First-principles data

Formula, Space group, Theory, Result
tetragonal Ag1 Ba2 Ga7, P-4m2, DFT (r2SCAN), colour CIELAB (L*) 81; colour CIELAB (a*) 1; colour CIELAB (b*) 1; colour CIELAB (C*) 1
tetragonal Ca1 La4 Sn15, P4/mmm, DFT (r2SCAN), absorption of a small sphere in water (400 to 700 nm) 13 μm²/μm³; absorption of a small sphere in water (700 to 1350 nm) 2.5 μm²/μm³
monoclinic Cl1 I2 Nb1 O1, C2, r2SCAN+rVV10, hole mass (along b) 1.1 m_e; hole mass (at 13° from the normal to the ab plane) 5.3 m_e; hole mass (at 13° from a) 17 m_e
tetragonal C1 Ca1 Mn2 Si2, P4/mmm, r2SCAN + spin-orbit coupling, magnetic anisotropy constant 0.46 MJ/m³; magnetic anisotropy energy 0.12 meV per magnetic atom
orthorhombic aluminum fluoride, Cmmm, DFT (r2SCAN), "electrons per atom (filled shells, Al 3p) 0.5; band centre from the valence band top (filled shells, Al 3p) -3.57 eV; electrons per atom (filled shells, F 2p) 5.7; band centre from the valence band top (filled shells, F 2p) -2.07 eV"
monoclinic Ag1 H1 O6 P2, C2/c, r2SCAN+rVV10, electron mass (along a) 0.64 m_e; electron mass (along b) 1.1 m_e; electron mass (normal to the ab plane) 1.2 m_e
orthorhombic Au2 Ca5 Pd2, Cmce, DFT (r2SCAN), permittivity at 633 nm (ε1) -7.6; permittivity at 633 nm (ε2) 12
tetragonal Ga8 Pd4 Y1, I4/mmm, DFT (r2SCAN), volume 16 Å³ per atom
tetragonal Ge10 Ho5 Os4, P4/mbm, DFT (r2SCAN), states at Fermi level with spin-orbit coupling 0.53 per eV per atom
monoclinic Ga2 I8 Na1 U1, P2/m, r2SCAN+U, magnetic moment 0.0 μB per atom
cubic Co5 Mn1 S8, F-43m, DFT (r2SCAN), site moments (Mn) 3.81 μB
monoclinic Au1 S3 Sb1, P21/c, r2SCAN + spin-orbit coupling, valence spin splitting 0.00 meV; valence spin splitting coefficient α 0.00 eV Å; conduction spin splitting 0.00 meV; conduction spin splitting coefficient α 0.00 eV Å